Calculated properties

r2SCAN meta-GGA gives ScHf₂Ta₃C₆ [C2/m] a mean ε2 of the transitions between bands from 800 to 2500 nm of 6.7, a mean absorption of a small sphere in water from 700 to 1350 nm of 13.8 μm² per μm³ and a mean absorption of a small sphere in water from 400 to 700 nm of 12.1 μm² per μm³.
r2SCAN meta-GGA gives LuTiTaO₆(210) surface [Pna2₁] a surface energy of 1.1 J/m2.
r2SCAN, from the optical spectrum predicts that Zr₂NTe₂ [P3̄m1] has a plasma energy of the free electrons of 3.41 eV.
r2SCAN+rVV10 predicts that Be₂PH [R3̄m] has a net moment of 0.0 μB/atom.
OFR2 predicts that Mn2OsGa [F-43m] has an energy of formation of -0.1 eV/atom.
r2SCAN meta-GGA gives Tm₁₀AsS₁₁ [C2/m] a density of 7.22 g/cm³, an energy above competing phases of 37 meV/atom and a states at Fermi level of 0.27 per eV per atom.
r2SCAN meta-GGA predicts that Ba3LaZr2Ti2N8 [Cm] has a shear modulus of 44 GPa and a Young's modulus of 116 GPa.
DFT (PBEsol) gives vanadium disilicide [Fddd] a net moment of 0.0 μB/atom.